Simulation summary

LiNbO3 (space group R3c, no. 161), LiNbO3-type structure, in compression along [0001], other stresses relaxed; r²SCAN (remark: past the first instability in r2SCAN); d(Nb–O) of the most stretched bond at compressive strain ε_c = 16%: 2.069 angstrom